First-principles data

[DFT-r2SCAN] CuB2C8N8 (copper(II) tetracyanoborate), neutral Va_C center (site 1 of 3) in a sheet, supercell of 19 atoms (remark: doubtful): VBM depth below vacuum = 7.93 eV
[vdW-DF3-opt2] rhombohedral NaYSSe (#160), (11-20) face, thickness t = 4.0 Å: VBM depth below vacuum = 5.79 eV